Simulation summary

compound	space group	system	functional	result	experiment
Cu2NbTi3	P4/mmm, #123	-	DFT-LDA	density of states within about 0.2 eV of the Fermi level 1.387 states/eV per atom	-
B2 AlPd	Pm-3m, #221	under uniaxial strain of +1% in the [111] direction, other dimensions fixed	HISS	calculated band gap 0.0 eV	-
HfS3 (hafnium trisulfide)	P21/m, #11	under uniaxial strain of +3% in the [100] direction, other dimensions fixed	SCAN0	calculated band gap 2.8 eV	unstrained HfS3 (ZrSe3 type, P21/m): optical gap = 2.8 eV (optical absorption)
In2Ag4Ca3	C2/m, #12	under uniaxial strain of +2.4% in the [100] direction, other dimensions fixed	r²SCAN	mean distance to the nearest neighbour 2.940 Å; shortest distance from Ca to its first shell of neighbours 3.124 Å; longest distance from Ca to its first shell of neighbours 3.872 Å	-